Simulation summary

Within optB88-vdW//rev-vdW-DF2, the surface reaction CH3OH* → CH2OH* + H* over Mo(321) in the presence of 1.8 adsorbed acac groups per nm² (1.67 nm² cell, acac: acetylacetonate) (remark: the same calculation in rev-vdW-DF2 missed its lab check on clean surfaces' barriers; the layer has a lower arrangement that the search missed; any barrier to entering the layer is left out) is found to have an ETS relative to the gas-phase reactant of -0.33 eV.

Within rev-vdW-DF2, the reaction Ru(cymene)(tmm)* → Ru(CH2C(CH)CH2)(cymene)* + H* on Ru(0001) precovered with 5.0 O per nm² (1.59 nm² cell, cymene: p-cymene, tmm: trimethylenemethane) (remark: this method missed its lab check on clean surfaces' barriers; the barrier may be too low, as DFT didn't follow the whole path; any barrier to entering the layer is left out) is found to have an ETS relative to the gas-phase reactant of -0.94 eV.

the reaction Ir(MeCp)(cod)* → Ir(cyclo[C(CH2)CHCHCHCH])(cod)* + H* on Ir(111) precovered with 5.6 NH per nm² (1.61 nm² cell, cod: 1,5-cyclooctadiene) was studied in rev-vdW-DF2 (remark: this method missed its lab check on clean surfaces' barriers; the layer has a lower arrangement that the search missed; the barrier may be too high, as the path starts above the reactants' lowest state; the search may have missed a lower arrangement of the layer; any barrier to entering the layer is left out), where its ETS relative to the gas-phase reactant equals 0.18 eV.

the reaction BH2OC(CF3)(CHC(CF3)(O))* → BHOC(CF3)(CHC(CF3)(O))* + H* on Rh(100) was studied in rev-vdW-DF2 (remark: this method missed its lab check), where its ETS relative to the gas-phase reactant equals -2.54 eV.